compound & space group & system & method & mean distance from the Sb site to its 7 nearest neighbours [Å] \\
\hline
hexagonal LiGaSb & P6$_{3}$mc & on the lattice of LiGaGe & PBEsol & 2.674 \\